DFT results

With r2SCAN, for one domain at 0 K, we obtain for LiHoMgWN4 (I-4) an abs(d_33) of 0.0 pC/N.

Calculations on Li2CuVS4 (P-42m) with HSE06 hybrid DFT yield a theoretical E_g (direct) of 2.68 eV, a density of 2.22 g/cm3 and an energy relative to competing phases of 31 meV atom⁻¹.

With a fit to the RPA's screening (on r2SCAN's bands), we obtain for protoenstatite (magnesium metasilicate) a screening parameter of 1.43 Å⁻¹.

Calculations on Hf₂ZrB₄ (Immm, orthorhombic) (spin-orbit: if heavy) with Ziman's formula (on r2SCAN's electron-phonon coupling, with PBEsol's spin-orbit correction) yield a phonon-limited TCR at room temperature (r2SCAN, including any SOC correction) of 0.448 % per K.

Calculations on Y₂Ti₃O₉ (Pnma, orthorhombic) with HSE06, with a core hole yield a HSE06 site-to-site O 1s BE range (max − min) of 0.32 eV.

With HSE06 hybrid DFT, we obtain for Cs₈Cd₉Te₁₅ (Cm, monoclinic) a theoretical E_g (direct) of 1.09 eV and a theoretical band-gap energy (incl. SOC) of 0.99 eV.

With HSEsol, we obtain for CsYSnS₄ (P1̄, triclinic) (remark: without LO-TO splitting) a highest-frequency Γ mode without LO–TO splitting of 318 cm⁻¹.

With r2SCAN meta-GGA, we obtain for BaSr₃Mn₄O₁₂ (R3̄m, rhombohedral) a density of 6.05 g/cm3, an energy relative to competing phases of 71 meV atom⁻¹ and a cohesive energy (E_coh) of 5.28 eV per atom.

Calculations on CuBO₂ (I4̄2d, tetragonal) with r2SCAN meta-GGA yield a net spin moment of 0.00 μB/atom.

Calculations on Sc₃B₄O (R3̄m, rhombohedral) with r2SCAN meta-GGA yield a formation energy per atom of -1.51 eV per atom.

With r2SCAN+rVV10, we obtain for Li₃ScTiV₃Co₅Ge₅ (Imm2, orthorhombic) a net spin moment of 0.00 μB/atom.

Calculations on the (11-28) surface of WMoSe4 (P-6m2) with r2SCAN+rVV10 yield a surface energy σ of 1.07 J/m^2.